Simulation summary

Compound  Case  Functional  Remark  Result
α-cristobalite SiO2(101) with 4.9 single Si-OH groups per nm²  reaction O-Hf(MeCp)2(OMe)* + H2S → O-Hf(MeCp)2(SH)* + MeOH (co-reactant's ligand exchange; following O-H* + Hf(MeCp)2Me(OMe) → O-Hf(MeCp)2(OMe)* + CH4; the grafted Hf is bonded to one O of the surface), 1.63 nm² cell  rev-vdW-DF2//r2SCAN+rVV10  r2SCAN+rVV10 missed its lab check on barriers; a higher saddle may lie on the way  activation barrier from the adsorbed state 1.06 eV; apparent activation energy (TS relative to the separated reactants) 0.64 eV; activation energy of the reverse reaction starting from the adsorbed products 1.01 eV; overall activation energy, largest rise from any state to a later one, with desorption included 1.06 eV
(111)-oriented silicon in which every top surface atom carries one H atom  etch step (*Si)GeCl3 + H2O(g) → *SiH + GeCl3(OH)(g) (H2O breaking the last Ge-Si back bond), 1.15 nm² cell  rev-vdW-DF2//r2SCAN+rVV10  r2SCAN+rVV10 missed its lab check on barriers  energy barrier from the adsorbed reactants to the transition state 2.31 eV; E(TS) − E(separated reactants) 2.08 eV; reverse barrier height measured from the adsorbed product state 1.76 eV